r²SCAN+rVV10//rev-vdW-DF2 predicts that the reaction Ni(CH2CHCH2)(Cp)* → Ni(Cp)* + CH2CHCH2* on Ni-terminated δ-Ni2Si(100) (axes b < a < c) precovered with 1.9 CH2CHCH2 per nm² (1.05 nm² of surface per periodic cell) (remark: the same calculation in rev-vdW-DF2 missed its lab check on clean surfaces' barriers; the layer rearranges into a higher form than its reference, and a lower one may exist; no saddle was found on the path; it binds differently on the clean surface; the clean surface's value is doubtful) has a highest energy along the proposed pathway minus the clean-surface value, both relative to the gas phase of 1.76 eV.

RPBE//rev-vdW-DF2 gives the reaction H2* → 2 H* on Ir(111) precovered with 7.8 Cl per nm² (1.03 nm² cell) (remark: the search may have missed a lower arrangement of the layer; no saddle was found on the path; it binds differently on the clean surface; the clean surface's value is doubtful) a highest energy along the proposed pathway minus the clean-surface value, both relative to the gas phase of 0.08 eV.

rev-vdW-DF2 predicts that the dissociation of adsorbed Ni(CH2CHCH2)2 into adsorbed Ni(CH2CHCH2) and CH2CHCH2 on the Ni/Si-terminated NiSi(111) surface bearing 2.6 N(CH3)2 per nm² (1.16 nm² of surface per periodic cell) (remark: this method missed its lab check on clean surfaces' barriers; the layer rearranges into a higher form than its reference, and a lower one may exist; no saddle was found on the path; it binds differently on the clean surface) has a highest energy along the proposed pathway minus the clean-surface value, both relative to the gas phase of 1.36 eV.

rev-vdW-DF2 predicts that the elementary step AlCl3* → AlCl2* + Cl* on CoAl(110) (Al/Co termination, Co precoverage 17.6 nm⁻²) (0.91 nm² of surface per periodic cell) (remark: this method missed its lab check on clean surfaces' barriers; no saddle was found on the path; the clean surface's value is doubtful; further bonds break past the saddle) has a highest energy along the proposed pathway minus the clean-surface value, both relative to the gas phase of -0.40 eV.

RPBE//rev-vdW-DF2 predicts that the surface reaction RhF4(ads) → RhF3(ads) + F(ads) on Al/Rh-terminated RhAl(110) initially covered with 7.9 C adatoms per nm² (1.01 nm² of surface per periodic cell) (remark: the layer has a lower arrangement that the search missed; the surface itself rearranges; counts from the reactant's rearranged layer; may include a further rebuilding of the surface; the layer is metastable; no saddle was found on the path; further bonds break past the saddle) has a highest energy along the proposed pathway minus the clean-surface value, both relative to the gas phase of -2.58 eV.